{"formula": "Ca3CdO4", "sg": "Cmmm", "xc": "DFT (PBEsol)", "longest center-to-vertex distance in the Ca coordination polyhedron [Å]": 2.378}
{"formula": "Ag1 Ca1 Zn1", "sg": "C2/m", "case": "ε_biax = -0.75% in the (001) plane", "xc": "DFT (PBEsol)", "longest center-to-vertex distance in the Ca coordination polyhedron [Å]": 3.802, "lattice strain Δd/d0 of the (001) planes [%]": 0.820}
{"formula": "CaZrPd4P4", "sg": "C2/m", "case": "-0.5% biaxial strain in the (100) plane", "xc": "r2SCAN meta-GGA", "longest center-to-vertex distance in the Ca coordination polyhedron [Å]": 3.241, "lattice strain Δd/d0 of the (100) planes [%]": 0.698}
{"formula": "Ca2 N2 W1", "sg": "C2/m", "case": "ε_biax = +1.5% in the (100) plane", "xc": "DFT (PBE)", "longest center-to-vertex distance in the Ca coordination polyhedron [Å]": 2.717, "lattice strain Δd/d0 of the (100) planes [%]": -0.498}
{"formula": "Ca2 K3 O6 Sb1", "sg": "Fddd", "case": "under uniaxial strain of -3.6% in the [010] direction", "xc": "DFT (PBEsol)", "longest center-to-vertex distance in the Ca coordination polyhedron [Å]": 2.470, "⟨ε⊥⟩ [%]": 0.982}
{"formula": "Ca3 O1 Si1", "sg": "Imma", "case": "ε_biax = -2% in the (001) plane", "xc": "DFT (PBE)", "longest center-to-vertex distance in the Ca coordination polyhedron [Å]": 2.365, "lattice strain Δd/d0 of the (001) planes [%]": 1.070}
{"formula": "CaYb", "sg": "Pmmn", "case": "-1.5% uniaxial strain along [100]", "xc": "DFT (PBEsol)", "longest center-to-vertex distance in the Ca coordination polyhedron [Å]": 3.823, "⟨ε⊥⟩ [%]": 0.440}
{"formula": "CaCl2-type CaBr2", "sg": "Pnnm", "case": "-2.4% biaxial strain in the (100) plane", "xc": "DFT (PBEsol)", "longest center-to-vertex distance in the Ca coordination polyhedron [Å]": 2.885, "lattice strain Δd/d0 of the (100) planes [%]": 2.720}
{"formula": "Ba1 Ca1 Cd4 Sb4", "sg": "P2/m", "case": "under uniaxial strain of +3% in the [010] direction", "xc": "DFT (PBE)", "longest center-to-vertex distance in the Ca coordination polyhedron [Å]": 3.400, "⟨ε⊥⟩ [%]": -0.826}
{"formula": "Ca1 Ge2 Hf1 Mg1", "sg": "Cmmm", "case": "ε_biax = +2% in the (001) plane", "xc": "DFT (PBEsol)", "longest center-to-vertex distance in the Ca coordination polyhedron [Å]": 3.277, "lattice strain Δd/d0 of the (001) planes [%]": -1.826}
{"formula": "ordered Ba₀.₅Ca₀.₅Sb₂", "sg": "Pm", "case": "ε_biax = +0.8% in the (001) plane", "xc": "DFT (PBE)", "longest center-to-vertex distance in the Ca coordination polyhedron [Å]": 3.639, "lattice strain Δd/d0 of the (001) planes [%]": -0.759}
{"formula": "anhydrite II (calcium sulphate)", "case": "ε_biax = +0.5% in the (100) plane", "xc": "DFT (PBEsol)", "longest center-to-vertex distance in the Ca coordination polyhedron [Å]": 2.550, "lattice strain Δd/d0 of the (100) planes [%]": -0.186}